When the recoil ejection of SiCl from the surface of (111) face of silicon with Cl at a coverage of 0.9 nm⁻² substituting for H in an original termination of one H per outermost atom (COM kick to SiCl along the outward normal, E_recoil = 9.622 eV, 3 Si-Si bonds to slab, group's Si at depth 2.09 Å from topmost atom, A_cell = 1.15 nm², T = 0 K, one run) is calculated with r2SCAN molecular dynamics, the outward normal displacement Δz of SiCl at 9.68 fs is 0.51 angstrom, the outward normal displacement Δz of SiCl at 20.16 fs is 1.02 angstrom, the outward normal displacement Δz of SiCl at 33.89 fs is 1.56 angstrom, the outward normal displacement Δz of SiCl at 49.26 fs is 2.05 angstrom, the outward normal displacement Δz of SiCl at 69.06 fs is 2.54 angstrom and the outward normal displacement Δz of SiCl at 93.26 fs is 3.01 angstrom.